First-principles data

| formula | space group | case | theory | remark | calculated band gap [eV] | lab value |
|---|---|---|---|---|---|---|
| ZrSiO4 | P6_3mc | - | evGW0@r2SCAN | - | 7.33 | ZrSiO4 (phase not stated): band gap = 6.5 eV (approximate) |
| La2Ba2O2Se3 | C2/m | - | r2SCAN | - | 2.33 | - |
| SnGeSi6 | Pmm2 | under 2 GPa pressure | r2SCAN | - | 0.38 | - |
| ZnAl2SiN4 | I-42m | - | r2SCAN-L | - | 3.61 | - |
| BiScS3 | R3c | - | r2SCAN | - | 1.89 | - |
| K3La3S3TeSe2 | Cm | - | PBEsol | - | 2.07 | - |
| PbGe2Br6 | C2/m | - | rVV10 | - | 2.06 | - |
| CuAuCdGeS3Te | P1 | at 2 GPa | optB88-vdW | doubtful: the gap is so narrow that the bands may be crossed or inverted | 0.09 | - |
| KYPo2 | P63/mmc | - | r2SCANh | - | 1.97 | - |
| Ga3AlPBi3 | Pmm2 | - | r2SCAN+rVV10 | - | 0.00 | - |
| CdCs2Te2 | Ibam | - | TPSSh | - | 2.80 | - |
| Cs3Rb3Cl2Br4 | C2 | - | HSE12 | - | 5.86 | - |